Task: estimate the MACE-MPA-0 (machine-learned potential) result for ZrRuNiIn in F-43m.
Answer: polycrystalline longitudinal sound velocity 4.671 km/s, transverse sound velocity vt of the polycrystalline aggregate 2.067 km/s and Debye temperature ΘD from the average sound velocity 272.2 K

Q: What does DFT (PBEsol) give for Ba2NiPd3P8 in P-4m2?
A: The polycrystalline longitudinal sound velocity is 5.194 km/s, the transverse sound velocity vt of the polycrystalline aggregate is 2.508 km/s and the Debye temperature ΘD from the average sound velocity is 315.4 K.

Q: What does DFT (PBEsol) give for Hf5Nb3In4 in Cm (remark: doubtful: it relaxed to a cell whose proportions differ from the given one's by over 8%)?
A: The polycrystalline longitudinal sound velocity is 4.058 km/s, the transverse sound velocity vt of the polycrystalline aggregate is 1.966 km/s and the Debye temperature ΘD from the average sound velocity is 242.0 K.

Q: What does DFT (PBEsol) give for La2YGa6 in R-3m?
A: The polycrystalline longitudinal sound velocity is 4.812 km/s, the transverse sound velocity vt of the polycrystalline aggregate is 2.930 km/s and the Debye temperature ΘD from the average sound velocity is 343.1 K.